According to DD-PBE0 on HSE06 geometries, interstitial Au in diamond cubic Si (space group Fd-3m) (charge 0, spin 1/2, about Td symmetry, nucleus: Si with 4 Si at 2.34 to 2.44 Å and 1 Au at 2.49 Å, 2.49 Å from the atom with the most spin, mean of 4 alike) (remark: this charge is never the stable one; probably depends on the cell's size; the isotropic part lacks core polarization) has a Si-29 contact hyperfine constant of -48.1 MHz and an A_dip(²⁹Si) (A∥ = A_iso + 2A_dip) of 0.54 MHz.

According to PBEsol on HSE06 geometries, Zr on Si's site next to a vacancy of O in α-quartz SiO2 (space group P3221) (charge +1, spin 1/2, about C1 symmetry, nucleus: Si with 3 O at 1.58 to 1.59 Å, with the most spin) (remark: this charge is never the stable one; the isotropic part lacks core polarization) has a Si-29 contact hyperfine constant of -379 MHz and an A_dip(²⁹Si) (A∥ = A_iso + 2A_dip) of -28.6 MHz.